Computed values

Within MACE-MPA-0 (machine-learned potential), the (001) face of MnP-type cobalt monophosphide (film 8.2 angstroms in thickness) is found to have a specific surface energy of 1.65 J/m².

Within r2SCAN meta-GGA, Sn₂SiC (R3m) is found to have a cell volume per atom of 21.4 Å3/atom.